N12P6SZn4 in I-43m, sulfur antisite on the zinc site (S_Zn) by r²SCAN with HSE06 band edges -> unpaired electron count at charge +3 1, unpaired electron count at charge +2 0.00, unpaired electron count at charge +1 1, unpaired electron count at charge 0 0.00, unpaired electron count at charge -1 1, unpaired electron count at charge -2 0.00
As22Ba13Si6Sn8 in I-42m, substitutional carbon impurity at the arsenic site (C_As), on the 8g position, fractional coordinates 0.19, 0, 0.5 by r²SCAN+rVV10 with HSE06 band edges (remark: further charges may be stable) -> unpaired electron count at charge 0 1, unpaired electron count at charge -1 0.00
MgN2Sn in I-42d, nitrogen antisite on the tin site (N_Sn) by r²SCAN with HSE06 band edges -> unpaired electron count at charge 0 1
L-FOSb, substitutional tin impurity at the antimony site (Sn_Sb) by r²SCAN+rVV10 with HSE06 band edges -> unpaired electron count at charge +1 0.00, unpaired electron count at charge 0 1, unpaired electron count at charge -1 0.00
orthorhombic La2O5Ti, missing lanthanum atom (v_La), 4c position, (x, y, z) = (0.14, 0.25, 0.56) by r²SCAN with HSE06 band edges (remark: further charges may be stable) -> unpaired electron count at charge +3 2, unpaired electron count at charge +2 1, unpaired electron count at charge 0 1, unpaired electron count at charge -1 0.00, unpaired electron count at charge -3 0.00
CdCsH5Rb2 in I4/mcm, native rubidium interstitial (Rb_i) by r²SCAN with HSE06 band edges -> unpaired electron count at charge +1 0.00, unpaired electron count at charge 0 1
AgInSe3Zn in Cm, missing indium atom (v_In) by r²SCAN+rVV10 with HSE06 band edges (remark: further charges may be stable) -> unpaired electron count at charge +1 0.00, unpaired electron count at charge -2 1
antifluorite Cl6K2Pt, hydrogen at an interstitial site (H_i) by r²SCAN+rVV10 with HSE06 band edges -> unpaired electron count at charge +1 0.00, unpaired electron count at charge 0 1, unpaired electron count at charge -1 0.00
double perovskite DyNbO6Sr2, substitutional fluorine impurity at the oxygen site (F_O), reduced coordinates (0.18, 0.02, 0.27), position 4e by r²SCAN with HSE06 band edges (remark: further charges may be stable) -> unpaired electron count at charge +1 0.00, unpaired electron count at charge 0 1
CuHfScSe4 in Imma, copper antisite on the scandium site (Cu_Sc) by r²SCAN with HSE06 band edges (remark: further charges may be stable) -> unpaired electron count at charge -1 1, unpaired electron count at charge -2 0.00
Y2Si2O7 in P21/m, Mg on Y's site by r²SCAN with HSE06 band edges (remark: further charges may be stable) -> unpaired electron count at charge 0 1, unpaired electron count at charge -1 0.00
AsNa3S3 in P2_13, native sulfur interstitial (S_i) by r²SCAN with HSE06 band edges (remark: further charges may be stable) -> unpaired electron count at charge +2 0.00, unpaired electron count at charge +1 1, unpaired electron count at charge 0 0.00, unpaired electron count at charge -2 0.00